Computed values

compound  space group  case  method  remark  result
Sc on Hf's site in free-standing monolayer 1T-HfS2  -  -  dielectric-dependent range-separated hybrid r²SCAN  depends on the cell's size; such values missed their lab check  transition level above valence band (+1/0) 0.41 eV; transition level below conduction band (+1/0) 2.65 eV; transition level relative to the vacuum level (+1/0) -7.09 eV
ZrN(100)-supported Bi_4 cluster (bare support)  -  before reaction with the surface  RPBE  the same calculation in r2SCAN+rVV10 missed its lab check; the program warned about an electronic state  energy of the heaped or upright form less the flat-lying form 0.57 eV
perovskite SrHfO3 with 1 La for Sr and 1 Na for Sr in 8 formula units  -  lowest arrangement found, stress-free, space group Pm, pseudocubic axes a ≤ b ≤ c, single domain at 0 K and fixed strain  r²SCAN+rVV10 with PBEsol's Born charges and ε∞  not checked against measurements; its force constants are noisier than usual  polarization induced by 1 MV/cm (along c, in the softer sense) 2.43 μC/cm²; energy density stored at 1 MV/cm (along c, in the softer sense) 1.20 J/cm³
the reaction CH3CH2I* → C2H5* + I* on Ru(0001) precovered with 2.9 CH2CHCH2 per nm²  -  1.02 nm² cell  harmonic transition-state theory on optB88-vdW//rev-vdW-DF2  the same calculation in rev-vdW-DF2 missed its lab check on clean surfaces' barriers; the program warned about an electronic state  log10 of the forward rate constant in s⁻¹ (200 °C) 11.0; log10 of the forward rate constant in s⁻¹ (300 °C) 11.4; log10 of the forward rate constant in s⁻¹ (400 °C) 11.7; log10 of the backward rate constant in s⁻¹ (300 °C, per site at unit coverages) -1.2
gas-phase protolysis Nb((CH3)3CN)(N(CH3)2)3 + N2H4 → Nb((CH3)3CN)(N(CH3)2)2(NH2NH) + HN(CH3)2  -  -  ωB97X-D3(BJ)  -  Nb-N distance (reacting bond in the first reactant) 2.00 Å; Nb-N Mayer bond order (reacting bond in the first reactant) 0.85; Hirshfeld charge on the Nb in the first reactant 0.78 e; H-N distance (reacting bond in the second reactant) 1.02 Å; H-N Mayer bond order (reacting bond in the second reactant) 0.99
bare Ni(111) substrate  -  ordered monolayer of the alkyne C10H18 (R-C≡CH → RCC* + ½ H2, R = octyl)  rev-vdW-DF2  this kind of calculation missed its lab check  packing density with the lowest energy per molecule (out of 3.85, 4.81 and 5.5) 3.85 molecules/nm²
first transition state in the aqueous cleavage of the Si-B bond of SiH2(OH)-BH3⁻ (a cluster model of boron-doped silicon) by water (helped by NH3)  -  3 further explicit waters, etchant at 1 mol/L, direct path with no adduct; at this point: 2 H transfers  B3LYP-D4/C-PCM  -  Si-B distance (bond to the leaving group) 2.016 Å; magnitude of the imaginary frequency 487 cm-1
HfB<sub>2</sub>  P6/mmm  Ca diffusing by the vacancy mechanism, replacing hafnium, with a hafnium-site vacancy as its partner  PBEsol on r²SCAN geometries  not checked against measurements; activation energies built on it missed their lab check  migration barrier (within the (001) plane) 6.31 eV; upper bound on the migration barrier (in all three dimensions) 9.05 eV; top of the highest hop in which the guest moves (above the lowest guest-vacancy pair) 4.00 eV
the reaction Rh(MeCp)(chd)* + O* → Rh(MeCp)* + cyclo[CH(O)CHCH2CH2CHCH]* on Rh(211) precovered with 7.9 O per nm²  -  1.78 nm² cell, chd: 1,3-cyclohexadiene  harmonic transition-state theory on RPBE//rev-vdW-DF2  the layer rearranges into a higher form than its reference, and a lower one may exist; an adsorbate's ring lies on the surface, and has nearly left its metal; the barrier may be too low, as DFT didn't follow the whole path; an earlier saddle may be higher; may be too fast, as any rise to the separated fragments isn't counted  log10 of the forward rate constant in s⁻¹ (200 °C, per site at unit coverages) 1.0; log10 of the forward rate constant in s⁻¹ (300 °C, per site at unit coverages) 3.0; log10 of the forward rate constant in s⁻¹ (400 °C, per site at unit coverages) 4.5
fluorinated ZnO(10-10) (wurtzite) with F at 11.9 per nm²  -  surface Zn atom (bonded to O and 2 F, and to F of the adsorbate; 0.8 Å below the adsorbate-free surface's top heavy atom) beside reacted F2 (split into 2 × F (on Zn)), adsorption density 0.75 nm⁻²  HSE06 ΔSCF on r²SCAN+rVV10 geometries  its lab check passed, but had no case like this; the surface is metastable, as it has a lower form; its calibration, in a metal, may not carry over; other products may be lower  core-level Zn 2p3/2 binding energy (from the vacuum level of the adsorbate-free surface, calibrated to one measured line) 1028.58 eV
gas-phase dissociative ionization e⁻ + Mo(NMe2) → Mo + NMe2⁺ (rearranged) + 2 e⁻  -  -  ωB97M-V//ωB97X-D3(BJ)  not checked against measurements  thermochemical threshold energy at 0 K 7.94 eV
Zn segregated to the coincidence interface between Cu(111) and Al-terminated wurtzite AlN(0001)  -  solute replacing the most compressed Cu atom, one per 0.72 nm², 13:9 surface-cell coincidence, 13.9° rotation, strain on AlN -2.2% and -2.2%  r2SCAN meta-GGA  not checked against measurements; an idealized interface, with no sites tried inside the AlN  segregation energy from a substitutional site in bulk Cu (negative if bound) 0.05 eV
extra Ni atom in amorphous hydrogenated SiC (SiC:H) containing 42% H  -  net charge 0, mean of the cells  r2SCAN meta-GGA  not checked against measurements; the glass is a bond-switching model  barrier to migrate 10 Å from its lowest site 1.95 eV
added Si atom in a-Zr<sub>41</sub>Si<sub>11</sub>N<sub>48</sub>  -  atom relaxed after insertion at the largest voids, unweighted mean over sites  r2SCAN meta-GGA  this method missed its lab check; a learned potential made the glass; the glass settled further at some sites; a lower path may be missing; single hops understate the barrier to diffusion  barrier of the easiest single hop 0.86 eV; solution energy at the easiest hop's saddle (against bulk Si) 1.32 eV
amorphous indium-gallium oxide (1:2 In:Ga)  -  O atom (neighbours Ga at 1.96 Å (which has 5 O), Ga at 2.02 Å (5 O), In at 2.14 Å (5 O), Ga at 2.24 Å (6 O)), defect-free quenched configuration #1, spectral broadening 1 eV, measured ZnO peak used as the energy calibration standard  LAK with a full core hole on r²SCAN geometries  such values missed their lab check; a learned potential made the glass  onset of the O K-edge absorption (where the cross-section reaches 0.25 Mb) 532.39 eV; centroid of the O K-edge absorption (over 528 to 548 eV) 538.49 eV; peak energy of the O K-edge absorption (1st of 3 peaks) 534.0 eV; peak energy of the O K-edge absorption (2nd of 3 peaks) 538.9 eV; peak energy of the O K-edge absorption (3rd of 3 peaks) 544.0 eV
monoclinic ZrO<sub>2</sub>  P2<sub>1</sub>/c  Ti replacing Zr adjacent to the O self-interstitial, charge -1, spin 1/2, about C1 symmetry, nucleus: Zr with 8 O at 2.07 to 2.36 Å, 2.2 Å from the atom with the most spin  HSE06 hybrid DFT  this charge is never the stable one; the isotropic part is numerically unsure by about 3 MHz; the isotropic part lacks core polarization  principal ⁹¹Zr hyperfine value (smallest in size) 11.1 MHz; principal ⁹¹Zr hyperfine value (middle in size) 12.1 MHz; principal ⁹¹Zr hyperfine value (largest in size) 13.2 MHz